Calculated properties

r²SCAN run on Hf3ZrO (space group No. 8) finished: shear modulus μ = 64 GPa, Young's modulus E = 166 GPa